Calculated properties

| Crystal | Space group | Functional | Remark | Result | experimental value |
|---|---|---|---|---|---|
| Cs2SiAsP | P-1 | r2SCAN | - | r2SCAN electronic dielectric constant 5.48 | - |
| Zn2PI | R-3m | r2SCAN+rVV10 | - | formation energy from the elements -0.21 eV atom⁻¹ | - |
| Pd5InGe | P4/nmm | r2SCAN | - | net spin moment 0.00 μB per atom | - |
| NaIrP2O7 | P-31c | PBEsol, harmonic | - | softest optical mode frequency at q = 0 in GGA-PBEsol (negative if unstable) -61 cm^-1; highest zone-centre vibrational frequency in PBEsol neglecting LO–TO splitting 1131 cm^-1; PBEsol-calculated frequency of the lowest-lying cell-doubling phonon (negative for an unstable mode) -64 cm^-1; most negative phonon frequency (PBEsol, 0 if no imaginary modes) -64 cm^-1; highest phonon frequency calculated with PBEsol 1177 cm^-1 | - |
| MgSn4O2(BO3)2 | P-4 | r2SCAN | - | average volume per atom 17.2 Å³ per atom | - |
| AsPO4 | Cc | r2SCAN | without LO-TO splitting | highest-frequency Γ mode without LO–TO splitting 1184 cm^-1 | - |
| LiCuHfSe3 | Cmc2_1 | r2SCAN | or more | hole effective mass in the heaviest direction 50 m_e | - |
| Pd5AlI2 | I4/mmm | r2SCAN+rVV10 | - | calculated density 8.33 g/cc; atomisation energy per atom 4.04 eV atom⁻¹; density of states at the Fermi energy 0.329 per eV per atom | density 8.405 g/cm³ (single crystal, X-ray density, X-ray diffraction) |
| BaGa2Si2 | I4/mmm | PBE | - | average volume per atom 21.9 Å³ per atom | - |
| Ag2SiP2 | I-42d | r2SCAN | - | average volume per atom 18.4 Å³ per atom | - |
| diaspore (aluminum oxide hydroxide) | Pnma | r2SCAN | - | net spin moment 0.00 μB per atom | - |
| DyPt2Ga3 | P6/mmm | r2SCAN | - | formation energy from the elements -0.86 eV atom⁻¹ | - |
| BiPtI | Cmcm | r2SCAN+rVV10 | - | average volume per atom 28.5 Å³ per atom | - |
| mercury(II) iodide | I-42d | HSE06+D3 | - | calculated direct band gap 2.36 eV; calculated density 6.57 g/cc; energy relative to competing phases -73 meV per atom | HgI2 (P42/nmc): band gap 2.15 eV (298 K, direct), density 6.4 g/cm³ (300 K) |
| BaIrBi | P2_13 | r2SCAN | - | net spin moment 0.00 μB per atom | - |
| Ba2NI | P6_3/mmc | r2SCAN+rVV10 | - | average volume per atom 30.6 Å³ per atom | - |
| NaSb3F10 | P6_3 | at 0 K, r2SCAN | - | largest clamped electro-optic coefficient 3.69 pm/V; maximum clamped n³r/ε (ε along the applied field) 2.68 pm/V; clamped (n³r)_max 13.1 pm/V | - |
| YAgCr2O8 | I-4 | r2SCAN | - | calculated density 4.94 g/cc; energy relative to competing phases 7 meV per atom; atomisation energy per atom 5.16 eV atom⁻¹ | - |
| InC2N3 | P-1 | r2SCAN, of the electrons alone | - | refractive index 2.334; refractive index anisotropy (Δn) 0.751 | - |
| Mg6SbAsN2 | P4/mmm | HSE06 | - | calculated band gap 1.69 eV | - |
| LiLaAg2P2 | P-3m1 | r2SCAN | - | formation energy from the elements -0.81 eV atom⁻¹ | - |
| NaRhS2 | R3m | r2SCAN | - | calculated band gap 1.09 eV | - |
| SrZrN2 | R-3m | r2SCAN | - | calculated density 5.89 g/cc; energy relative to competing phases -85 meV per atom; atomisation energy per atom 5.83 eV atom⁻¹ | - |
| LiAu2I3 | Fmmm | r2SCAN+rVV10 | - | average volume per atom 31.6 Å³ per atom | - |